Simulation summary

| Compound | Symmetry | System | Method | Result |
|---|---|---|---|---|
| LaF2I | R-3m | -3% biaxial strain in the (0001) plane | PBEsol+D3 | computed lowest direct band-gap energy E_dir 2.882 eV |
| Sc3Ni2Cu | P-3m1 | biaxially strained by -2.4% in the (0001) plane | PET-OMAD-S (machine-learned potential) | energy relative to the unstrained structure 11.62 meV/atom; average in-plane stress (σxx + σyy)/2 (tensile > 0) -5.076 GPa |